With Boltzmann equation in r2SCAN+rVV10, with Zn's mass set to 24.3, we obtain for Mg<sub>4</sub>ZnSe<sub>5</sub> [Cmc2<sub>1</sub>] (temperature: 300, mass of: Zn, mass: 24.3) a mean lattice thermal conductivity at 300 K by the Boltzmann equation in r2SCAN, with one element's mass changed of 13.96 W/(m K), a lattice thermal conductivity in its best direction at 300 K by the Boltzmann equation in r2SCAN, with one element's mass changed of 16.16 W/(m K), a lattice thermal conductivity in its worst direction at 300 K by the Boltzmann equation in r2SCAN, with one element's mass changed of 11.97 W/(m K), a ratio of the best direction's lattice thermal conductivity to the worst's at 300 K by the Boltzmann equation in r2SCAN, with one element's mass changed of 1.35, a mean lattice thermal conductivity with one isotope of each element at 300 K by the Boltzmann equation in r2SCAN, with one element's mass changed of 14.82 W/(m K) and a mean width of the phonons, as a share of their frequency, at 300 K by the Boltzmann equation in r2SCAN, with one element's mass changed of 0.76 %.

With DFT-HSE06, we obtain for SrGa<sub>2</sub>As<sub>2</sub> [P2<sub>1</sub>/c] a theoretical least direct gap of 1.75 eV.